InHf4Te8 (R-3m) was studied in r2SCAN+rVV10, where its elastic constant (C11) equals 78.4 GPa, its elastic constant (C12) equals 14.2 GPa, its elastic constant (C13) equals 6.1 GPa, its elastic constant (C33) equals 20.9 GPa, its elastic constant (C44) equals 14.9 GPa and its elastic constant (C14) equals -6.2 GPa.